Calculated properties

LAK run on YAlN₂ [R3m] finished: hole mass (harmonic mean over directions) = 2.586 m_e
PBEsol run on BaPbHf₂O₆ [P4/mmm], at p = 10 GPa (remark: doubtful) finished: hole mass (harmonic mean over directions) = 1.456 m_e
optB88-vdW run on ordered SnPtS₃.₅Se₀.₅ [Cm], +1.5% strain applied along the [100] axis finished: hole mass (harmonic mean over directions) = 1.034 m_e
rev-vdW-DF2 run on PtGeO₂ [P4mm] (remark: doubtful) finished: hole mass (harmonic mean over directions) = 1.249 m_e